DFT results

Compound  Space group  System  Functional  Result
hexagonal KAs4O6Br  P6/mmm, No. 191  neutral Br self-interstitial, supercell of 36 atoms  r2SCAN  total magnetic moment per cell 1 Bohr magnetons; largest atomic spin magnetic moment 0.392 Bohr magnetons
IrSn4  -  (100) film, about 13 Å thick, with Ga for the outermost Sn  HSE06  work function φ 4.1 eV